Al(CH3)F2 adsorbed on Al-terminated RuAl(100) was studied in detailed balance with unit sticking on r2SCAN+rVV10//rev-vdW-DF2 (remark: the same calculation in rev-vdW-DF2 missed its lab check on binding energies), where its log10 of the rate constant for desorption in s⁻¹ at 200 °C equals -10.4, its log10 of the rate constant for desorption in s⁻¹ at 300 °C equals -5.5 and its log10 of the rate constant for desorption in s⁻¹ at 400 °C equals -2.1.

A Zn atom (bonded to 4 O at 1.88 to 2.12 Å) in amorphous multicomponent oxide with In, Ga and Zn cations in a mole ratio of 1:3:6 (sample 2, generated by quenching, no defect introduced) was studied in r2SCAN (remark: such values missed their lab check; a learned potential made the glass; the sign means little, as η is near 1), where its ⁶⁷Zn quadrupolar coupling constant C_Q equals -27.6 MHz and its asymmetry parameter η of the electric field gradient tensor equals 0.98.

The reaction Hf(MeCp)2Me(OMe) → Hf(MeCp)2(OMe)* + Me* (Hf(MeCp)2Me(OMe) = methoxo(methyl)bis(methylcyclopentadienyl)hafnium) at a full inhibitor layer of butanethiol (bound by BuSH → C4H9S* + ½ H2; 6.1 per nm²), less one molecule per cell, on bare copper(111) (1.48 nm² surface unit cell) was studied in r2SCAN+rVV10 (remark: not checked against measurements; a product has no bond to the surface, and might desorb; a surface atom is drawn up, over an unknown barrier), where its reaction energy from the separated reactants to the adsorbed products equals 1.33 eV.

Within binary-encounter-Bethe (BEB) theory on Hartree-Fock orbitals with an ωB97M-V threshold, gaseous AlFI (name: fluoroiodoaluminium) (remark: not checked against measurements) is found to have an electron-impact total ionization cross section (TICS) at 70 eV of 8.76 Å², an electron-impact total ionization cross section (TICS) at 100 eV of 8.18 Å², an electron-impact total ionization cross section (TICS) at 200 eV of 6.18 Å², an electron-impact total ionization cross section (TICS) at 500 eV of 3.53 Å² and an electron-impact total ionization cross section (TICS) at 1000 eV of 2.12 Å².

Within B2GP-PLYP-D3(BJ)//ωB97X-D3(BJ), the reaction CF2ICF2I(g) + e⁻ → CF2ICFI⁺(g) + F⁻(g) + e⁻ (parent molecule: tetrafluoro-1,2-diiodoethane) (remark: not checked against measurements) is found to have a thermochemical threshold at 0 K of 9.40 eV.

A surface Mo atom (bonded to H and 10 Mo, and to 2 C of the adsorbate; 0.1 Å above the adsorbate-free surface's top heavy atom) beside reacted EtI (split into C2H5 (on Mo) and I (on Mo)) on bare Mo(110) (coverage 0.89 per nm²) was studied in r2SCAN ΔSCF on r2SCAN+rVV10 geometries (remark: its lab check passed, but had no case like this; other products may be lower), where its Mo 3d5/2 BE (vs. EF, one-point calibration to experiment) equals 227.87 eV, its Mo 3d5/2 chemical shift referenced to the substrate's own Mo 3d5/2 line equals -0.03 eV, its initial-state component of the Mo 3d5/2 binding energy shift with respect to the substrate line equals 0.12 eV and its core-hole screening contribution to the Mo 3d5/2 BE shift relative to the substrate signal equals -0.15 eV.

Within PBE0-D3(BJ)//ωB97X-D3(BJ), dissociative electron ionisation of isolated InH3(AsH3) (products: InH3, AsH3⁺, 2 e⁻) (remark: not checked against measurements) is found to have a thermochemical threshold at 0 K of 10.04 eV.

Within a collision-limit estimate on ωB97M(2)//PBE0-D3(BJ), the gas-phase reaction PCl2(OtBu) → PCl2 + OtBu (remark: not checked against measurements) is found to have an upper-bound log10 k(p→∞) at 200 °C, with k in s⁻¹ of -20.6, an upper-bound log10 k(p→∞) at 300 °C, with k in s⁻¹ of -13.6 and an upper-bound log10 k(p→∞) at 400 °C, with k in s⁻¹ of -8.7.

Within r2SCAN ΔSCF on r2SCAN+rVV10 geometries, a C atom (bonded to H and 2 C, and to Ti of the surface; C-C 1.48 Å, C-surface Ti 2.26 Å) of intact adsorbed pyridine on bare TiN (100) substrate (at a coverage of 0.86/nm²) (remark: its lab check passed, but had no case like this) is found to have a C 1s BE (vs. EF, one-point calibration to experiment) of 283.89 eV.

Within PBEsol (partly with r2SCAN force constants) + T-matrix and Boltzmann transport, W on Al's site in zinc-blende AlAs (F-43m) (charge +1, 2 unpaired electrons, no free-carrier scattering, 1e20 defects/cm³) (remark: the same calculation in r2SCAN missed its lab check on dopants that give free carriers; the defect's scattering is probably a little low; leaves out scattering by the defect's spin or reorientation) is found to have a κL (300 K, boundary MFP 20 nm) of 5.89 W/mK, a κL (300 K, boundary MFP 100 nm) of 11.0 W/mK and a κL (300 K, boundary MFP 1000 nm) of 17.1 W/mK.

Mg and Ta co-doped wurtzite AlN (25% and 12.5% of cation sites, respectively) ((0001) film under -2% biaxial strain, one quasirandom Al30Mg12Ta6N48 supercell, lowest of the unconstrained polarization-reversal paths found, 48 f.u. reversed) was studied in r2SCAN+rVV10 (remark: not checked against measurements), where its ferroelectric switching energy barrier equals 65.9 meV per formula unit.

a shorted capacitor of polar (Pca21) HfO2 (001) between C-ended TaC(111) electrodes (8 cation planes thick, rock-salt TaC strained to fit the film, single domain, polarization counted from cubic fluorite) was studied in TASK on r2SCAN+rVV10 geometries (remark: not checked against measurements; an electrode reconstructed; an interface reacted), where its electric field in the film perpendicular to the interfaces (positive in the polarisation direction) equals 3.0 MV/cm.

Within ωB97M-V//ωB97X-D3(BJ), the gas-phase electron-impact dissociative ionization GaHFCl + e⁻ → H⁺ + GaFCl + 2e⁻ (remark: not checked against measurements) is found to have a thermochemical threshold at 0 K of 16.77 eV.

A Cu substitutional on Ga (CuGa) in wurtzite GaN was studied in r2SCAN, where its closest copper–nitrogen distance, charge state +1 equals 1.95 Å, its Cu displacement from the ideal lattice site, charge state +1 equals 0.01 Å, its closest copper–nitrogen distance, charge state 0 equals 1.96 Å, its Cu displacement from the ideal lattice site, charge state 0 equals 0.05 Å, its closest copper–nitrogen distance, charge state -1 equals 1.98 Å and its Cu displacement from the ideal lattice site, charge state -1 equals 0.03 Å.

Within rev-vdW-DF2 with HSE06 band edges, a substitutional Al atom (AlC) in cubic diamond (C) (chemical potentials referenced to the elemental phases) (remark: not converged with the cell's size; not checked against measurements) is found to have a defect formation energy at mid-gap of 6.43 eV and a most stable charge state with the Fermi level at midgap of -1 e.

An In atom (neighbours O at 2.05, 2.05, 2.06, 2.21 and 2.30 Å; nearest metal Zn at 3.12 Å; 2.61 Å from the defect) at interstitial H (charge +1; as a hydroxyl; nearest metals In at 2.6 Å, In at 2.7 Å, In at 2.7 Å, Zn at 2.7 Å and Zn at 3.6 Å) in amorphous InGaZnO4 of low density (5.24 g/cm³) was studied in HSE06 ΔSCF on r2SCAN geometries (remark: not checked against measurements; a learned potential made the glass; without the cell's charged background, about 0.2 eV higher per unit of positive charge), where its indium 3d core-level binding energy minus its mean value in the film without defects equals 0.12 eV.

The reaction HfCp(NMe2)3 → C11H22HfN3* + H* (by C-H scission; HfCp(NMe2)3 = (cyclopentadienyl)tris(dimethylamido)hafnium) at a full inhibitor layer of HCOOH (bound by HCOOH → CHO2* + ½ H2; 7.4 per nm²), less one molecule per cell, on bare tungsten(110) (at a gas pressure of 10 Pa, in a 1.48 nm² simulation cell) was studied in transition-state theory on optB88-vdW//r2SCAN+rVV10 (remark: not checked against measurements; with estimated vibrations), where its kB T² d ln k/dT for the reaction from the adsorbed state at 250 °C equals 0.87 eV, its log10[k(250 °C)/s⁻¹] for the adsorbed precursor state reacting equals -0.2 and its log10 of the reactive sticking probability at 250 °C equals -9.0.

A surface O atom (bonded to Si, and to Zr of the adsorbate; 0.2 Å below the adsorbate-free surface's top heavy atom) beside the adsorbed product of the step O-Zr(C5H5)(NMe2)2* + O3 → O-Zr(C5H5)(NMe2)(NMeCH2-OOOH)* (earlier: ZrCp(NMe2)3 binds at O-H and loses NMe2 as HNMe2) on α-cristobalite SiO2(101) with 4.9 single silanols per nm² (coverage 0.61 per nm²) was studied in r2SCAN ΔSCF on r2SCAN+rVV10 geometries (remark: its lab check passed, but had no case like this; the product may have lower forms), where its O 1s XPS binding energy referred to the vacuum level of the surface before adsorption and calibrated to a single measured peak equals 536.66 eV, its O 1s chemical shift referenced to the substrate's own O 1s line equals -1.31 eV, its initial-state component of the O 1s binding energy shift with respect to the substrate line equals -0.45 eV and its core-hole screening contribution to the O 1s BE shift relative to the substrate signal equals -0.86 eV.

Reacted HBr (split into Br (on Al) and H (on Al)) on clean (111) surface of aluminum (at a coverage of 0.91/nm²) was studied in r2SCAN on r2SCAN+rVV10 geometries (remark: other products may be lower), where its Φ_(surface+adsorbate) equals 4.77 eV.

Interstitial Ru in diamond cubic Si (Fd-3m) (charge 0, spin 1, about Td symmetry, nucleus: Si with 4 Si at 2.33 to 2.39 Å and 1 Ru at 2.44 Å, 2.44 Å from the atom with the most spin, mean of 4 alike) was studied in PBEsol on HSE06 geometries (remark: the isotropic part lacks core polarization), where its ²⁹Si Fermi contact term equals -6.51 MHz and its ²⁹Si anisotropic hyperfine parameter b (with A∥ = a + 2b) equals 3.99 MHz.

An I atom (bonded to Sn; one of 4 alike) of gaseous tin tetraiodide (SnI4) (molecule in vacuo) was studied in RPBE ΔSCF on r2SCAN+rVV10 geometries, where its I 3d5/2 CEBE (vs. vacuum, calibrated to one measured line) equals 626.27 eV and its I 3d5/2 core-electron binding energy shift (ΔCEBE) relative to I bound to H in an isolated HI molecule equals -1.29 eV.

Within RPBE//r2SCAN+rVV10, the reaction Al(acac)* + F* + Hacac(g) → Al(acac)2* + HF(g) at a top Al atom (originally bonded to 3 F and 3 O) on fluorinated α-Al2O3 (0001) surface with an F coverage of 10.2 nm⁻² (surface: rebuilt, cell area: 1.37 nm²) (remark: not checked against measurements; crowded by its periodic images; the starting site has a lower form; the surface has many rebuilt forms, and lower ones may exist) is found to have a reaction energy of ligand uptake of 0.67 eV.

N on O's site next to N on O's site in beta-Ga2O3 (C2/m) (charge -1, spin 1/2, on the O site with 3 Ga at a mean 1.87 Å and the O site with 3 Ga at a mean 1.87 Å, about C2h symmetry, nucleus: O with 4 Ga at 1.88 to 2.15 Å, 2.88 Å from the atom with the most spin, mean of 4 alike) was studied in DD-PBE0 on HSE06 geometries (remark: this charge is never the stable one), where its isotropic hyperfine parameter a for ¹⁷O equals 4.68 MHz, its anisotropic ¹⁷O hyperfine coupling constant b (A∥ = a + 2b) equals -0.19 MHz and its site spin magnetisation (Voronoi-cell integration) equals -0.004 electrons.

Within DD-RSH-CAM, a Ru substitutional on In (RuIn) in cubic InP (F-43m, cubic) is found to have a maximum stable charge state, q_max of 1 e.